Calculated properties

formula  space group  functional  remark  bulk modulus [GPa]
Cu2AlGaSSe3  P1, #1  PET-MAD-S 1.6 (machine-learned potential)  -  68
CoRuAl  I4mm, #107  MACE-MPA-0 (machine-learned potential)  -  154
FeNiAs  P-62m, #189  MACE-MPA-0 (machine-learned potential)  not the ground state  131
Y3Ru2Zn4  C2/m, #12  DFT (r2SCAN)  -  75